Calculated properties

Formula; Symmetry; System; Theory; Result
FeCrSi2; P21; +3% uniaxial strain along [100], other dimensions held; SevenNet-l3i5 (machine-learned potential); "E_strained − E_unstrained 8.475 meV per atom; uniaxial stress (tension positive) 7.533 GPa"
defect chalcopyrite Ga2CdTe4; -; under biaxial strain of +2.4% in the (001) plane; PBEsol; "E_strained − E_unstrained 3.626 meV per atom; mean in-plane stress (negative in compression) 0.778 GPa"